hexagonal MnPd3B2C2 in P-6m2
functional: GGA-PBEsol
density of states within about 0.2 eV of the Fermi level: 0.349 states/eV per atom
spin polarisation near the Fermi level: 8.96 %
largest spin moment on one atom: 1.799 μB

L10 CoNi, at a pressure of 15 GPa
functional: rev-vdW-DF2
density of states within about 0.2 eV of the Fermi level: 1.061 states/eV per atom
mean Fermi velocity: 3.457 10⁵ m/s
spin polarisation near the Fermi level: -71.86 %
largest spin moment on one atom: 1.582 μB
measured: CoNi (Fm-3m) at ambient pressure: ordered moment = 1.8 μB (for Co, neutron diffraction)